Q: What does DFT-PBEsol give for Si at the Σ3 (112)[1-10] symmetric tilt grain boundary in fcc Al (one solute atom per 0.78 nm²) (remark: the same calculation in r2SCAN missed its lab check)?
A: The impurity segregation energy from substitutional solution in bulk aluminum, energetically most favourable site (negative if bound) is -0.18 eV.